{"compound": "ordered Mg0.4Cd0.6S0.4Se0.6", "space_group": "R3m, #160", "method": "PET-OMAD-S (machine-learned potential)", "formation enthalpy [eV atom⁻¹]": -0.9}